Calculated properties

hydroxylated α-cristobalite SiO₂(101) (single silanols, 4.9 OH/nm²), band of the O-H stretch of weakly hydrogen-bonded OH bonded to Si (3 modes per cell) at the reacting site before the step Mg-O-H* + HfCl4 → Mg-O-HfCl3* + HCl (earlier: MgCp2 binds at O-H and loses Cp as CpH, then H2O replaces the grafted group's Cp with OH, releasing CpH), in-plane cell area of 1.6 nm²; PBEsol (remark: not checked against measurements; other bonds also changed, which the equation doesn't show); surface-normal component of the infrared intensity per cell 24 km/mol
clean Si(001)-2×1, band of the wag of AsH2 bonded to Si (mixed with the antisymmetric Si-C stretch of CH bonded to three Si; skeletal bend at CH bonded to three Si; one mode per cell) at the reacting site after the step AsH3(g) → AsH2* + H* (at the two atoms of one dimer (bare Si and bare C)), 2.4 nm² cell; r²SCAN+rVV10 (remark: not checked against measurements; the product may have lower forms; less sure, as it couples to atoms that were held); surface-normal component of the infrared intensity per cell 0.2 km/mol
uncovered (110) face of tungsten, band of the C-H stretch of CH bonded to two C and two W (mixed with the C-H stretch of CH bonded to two C and W; one mode per cell) at the reacting site after the step aniline → NHPh* + H* (aniline dissociates at a bond to H), in-plane cell area of 1.1 nm²; PBEsol (remark: not checked against measurements; the product may have lower forms); surface-normal component of the infrared intensity per cell 0.0 km/mol
uncovered (111) face of iridium, band of the skeletal bend at N bonded to two C and two Ir (mixed with the rock of CH3 bonded to N; the highest in wavenumber of 3 such; one mode per cell) at the reacting site before the step NMe2* + H* → HNMe2 (earlier: HNMe2 dissociates at a bond to H), in-plane cell area of 1.0 nm²; PBEsol (remark: not checked against measurements); surface-normal component of the infrared intensity per cell 0.1 km/mol
bare La₂O₃(0001) in its hexagonal phase, band of the Hf-Cl stretch of Cl bonded to Hf (mixed with the La-O stretch of O bonded to Hf and two La; one mode per cell) at the reacting site after the step HfCl4 → HfCl3* + Cl*, in-plane cell area of 1.2 nm²; r²SCAN+rVV10 (remark: not checked against measurements; other bonds also changed, which the equation doesn't show; the product may have lower forms); surface-normal component of the infrared intensity per cell 64 km/mol
AlN(10-10), with one NH2 on each top Al and one H on each top N, band of the symmetric Hf-N stretch of NH2 bonded to Hf (one mode per cell) at the reacting site before the step N-H* + N-Hf(NH2)3* → (N)2Hf(NH2)2* + NH3 (earlier: HfCl4 binds at N-H and loses Cl as HCl, then NH3 replaces the grafted group's Cl with NH2, releasing HCl (three times)), 0.9 nm² cell; rev-vdW-DF2 (remark: not checked against measurements); surface-normal component of the infrared intensity per cell 78 km/mol
InGaZnO₄ (amorphous, surface OH: 6.9 nm⁻²), band of the In-O stretch of OH bonded to Al and In (mixed with the bend of OH bonded to Al and In; the higher in wavenumber of 2 such; one mode per cell) at the reacting site before the step O-H* + O-AlMe2* → (O)2AlMe* + CH4 (earlier: AlMe3 monomer binds at O-H and loses Me as CH4), in-plane cell area of 1.2 nm²; rev-vdW-DF2 (remark: not checked against measurements; one small patch, and a learned potential made the glass); surface-normal component of the infrared intensity per cell 3.8 km/mol
hydroxylated monoclinic HfO2(-111), with 2.3 terminal OH and 2.3 bridging OH per nm², band of the torsion of OH bonded to Hf (mixed with the motion of the slab's own bonds; one mode per cell) at the reacting site before the step O-H* + TiCl4 → O-TiCl3* + HCl, 1.3 nm² cell; rev-vdW-DF2 (remark: not checked against measurements; less sure, as it couples to atoms that were held); surface-normal component of the infrared intensity per cell 17 km/mol
H-terminated Ge(100)-(2×1) (one H per dimer atom), band of the antisymmetric deformation of CH3 bonded to C (2 modes per cell) at the reacting site after the step Ge-H* + Hf(NEtMe)4 → Ge-NEtMe* + HfH(NEtMe)3, in-plane cell area of 1.3 nm²; rev-vdW-DF2 (remark: not checked against measurements; the product may have lower forms); surface-normal component of the infrared intensity per cell 3.6 km/mol
Si0.5Ge0.5(100)-(2×1), with one H on each dimer atom, band of the Ge-H stretch of GeH bonded to three Si (one mode per cell) at the reacting site after the step Si-H* + Hf(NEtMe)4 → Si-Hf(NEtMe)3* + HNEtMe, 1.2 nm² cell; rev-vdW-DF2 (remark: not checked against measurements; one random arrangement of the alloy; the product may have lower forms); surface-normal component of the infrared intensity per cell 12 km/mol
ZrO₂(-111) (monoclinic, clean surface), band of the Mo-O stretch of O bonded to Mo and Zr (the lower in wavenumber of 2 such; one mode per cell) at the reacting site after the step MoO2Cl2 → MoO2Cl* + Cl*, in-plane cell area of 1.3 nm²; PBEsol (remark: not checked against measurements; the product may have lower forms); surface-normal component of the infrared intensity per cell 19 km/mol
hydroxylated (0001) surface of α-Al₂O₃ at a bridging OH coverage of 15.3 nm⁻², band of the bend of CH bonded to two C and Ru (mixed with the bend of OH bonded to two Al; the 5th highest in wavenumber of 5 such; 5 modes per cell) at the reacting site after the step O-H* + Ru(EtCp)2 → O-Ru(EtCp)* + EtCpH, in-plane cell area of 1.4 nm²; rev-vdW-DF2 (remark: not checked against measurements; the product may have lower forms); surface-normal component of the infrared intensity per cell 87 km/mol
pristine β-Si₃N₄(0001), band of the umbrella of CH3 bonded to Si (2 modes per cell) at the reacting site after the step SiMe3(NMe2) → SiMe3* + NMe2*, in-plane cell area of 1.5 nm²; PBEsol (remark: not checked against measurements; the product may have lower forms; rough, from few k-points); infrared intensity per cell, sum of the two in-plane polarizations 25 km/mol
uncovered (0001) face of ruthenium, band of the C-H stretch of CH bonded to two C and N (2 modes per cell) at the reacting site after the step SiH3(NiPr2) → SiH3* + NiPr2*, in-plane cell area of 1.0 nm²; PBEsol (remark: not checked against measurements; the product may have lower forms); surface-normal component of the infrared intensity per cell 38 km/mol
uncovered (111) face of rhodium, band of the in-plane vibration of H bonded to three Rh (the higher in wavenumber of 2 such; one mode per cell) at the reacting site before the step OMe* + H* → MeOH (earlier: MeOH dissociates at a bond to H), in-plane cell area of 1.0 nm²; r²SCAN+rVV10 (remark: not checked against measurements); surface-normal component of the infrared intensity per cell 0.1 km/mol
uncovered (110) face of molybdenum, band of the bend of CH bonded to two C and two Mo (mixed with the C-C stretch of CH bonded to two C and two Mo; C-C stretch of CH bonded to two C and Mo; the 2nd highest in wavenumber of 7 such; one mode per cell) at the reacting site before the step C5H5* → C5H4* + H* (earlier: Cp is adsorbed alone), in-plane cell area of 1.1 nm²; rev-vdW-DF2 (remark: not checked against measurements); surface-normal component of the infrared intensity per cell 0.0 km/mol